Computed values

ωB97X-D3(BJ) run on gas-phase adduct of RhCl3 with CH3CH2OH preceding protonolysis to Rh(CH3CH2O)Cl2 and HCl, in the singlet electronic state finished: d(H–Cl) for the bond formed by the reaction = 2.52 Å, MBO of the H–Cl bond that forms in the reaction = 0.04
ωB97X-D3(BJ) run on the reactant complex of the gas-phase protolysis ZrCl2F2 + HF → ZrClF3 + HCl, singlet finished: d(H–Cl) for the bond formed by the reaction = 2.33 Å, MBO of the H–Cl bond that forms in the reaction = 0.06
ωB97X-D3(BJ) run on activated complex in the gas-phase protolytic reaction between SnCl3F and HF that yields SnCl2F2 and HCl, via the spin-singlet route finished: d(H–Cl) of the forming bond = 1.50 Å, Mayer bond index for the forming H-Cl bond = 0.56
ωB97X-D3(BJ) run on the reactant complex of the gas-phase protolysis Ta(CH3)3(NH2)Cl + NH3 → Ta(CH3)3(NH2)2 + HCl, singlet finished: d(H–Cl) for the bond formed by the reaction = 2.95 Å, MBO of the H–Cl bond that forms in the reaction = 0.00